First-principles data

formula & symmetry & system & functional & remark & result & experiment \\
\hline
Cd4 S1 Se1 Te2 & P4/mmm, No. 123 & - & GGA-PBEsol & - & volume 24.3 A^3/atom & - \\
GaAlO$_3$ & R3 & +2% equibiaxial strain in (0001) & GGA-PBEsol & - & volume 9.9 A^3/atom & - \\
alpha-quartz germanium dioxide & P3$_1$21 & +2.4% equibiaxial strain in (0001) & GGA-PBE & - & elastic strain energy 3.492 meV atom⁻¹; mean in-plane normal stress in the tension-positive convention 1.596 GPa & - \\
CaZnSSe & P3m1 & - & HSE06@PBE & - & computed minimum vertical band gap 2.922 eV & - \\
LaRhSi$_3$ & I4mm & - & GGA-PBE & - & lowest optical phonon frequency at Γ (imaginary shown as negative) 124.4 1/cm & - \\
HfSnO$_4$ & P$\bar{4}$m2 & - & GGA-PBE & doubtful: it includes the strain energy of another functional's geometry & ΔE$_f$ -2.43 eV atom⁻¹ & - \\
copper(II) selenide & P6$_3$mc & - & GGA-PBE & - & ΔE$_f$ -0.11 eV atom⁻¹ & CuSe (P63/mmc): formation enthalpy -39.5 kJ/mol (298 K) \\
TiNbGe2Si2 & F222 & - & GGA-PBEsol & - & electronic density of states near the Fermi level (within about 0.2 eV) 0.280 states/eV per atom & - \\
EuPbHfTiO6 & F-43m & - & GGA-PBE & - & ΔE$_f$ -2.83 eV atom⁻¹ & - \\
Cd$_3$ZnS$_3$Se & Pm & - & GGA-PBEsol & - & directional harmonic mean hole mass ⟨1/m$_h$*⟩⁻¹ 0.306 m_0 & - \\
Ni$_5$Zn$_4$Ga & P4/m & -2.4% uniaxial deformation along [001] & r2SCAN meta-GGA & - & volume 11.6 A^3/atom & - \\
GeSi3 & R3m & -1.2% biaxial strain in the (0001) plane & GGA-PBEsol & - & cell parameter a 3.841 Å; c-axis lattice parameter 19.14 Å; ρ 3.195 g/cc; average distance from each atom to its closest neighbor 2.356 Å; minimum first-shell distance around Si 2.350 Å; longest Si–neighbour distance in the first coordination sphere 2.406 Å & - \\